Simulation summary

Tb4IrAg (No. 216) | Meep, on r2SCAN | contrast of the reticle's dense line/space pattern 94.8 % | mask-induced best-focus difference between two pitches 10.2 nm
Mo2BeB(011) surface (No. 38) | DFT (r2SCAN) | surface formation energy 3.6 J/m²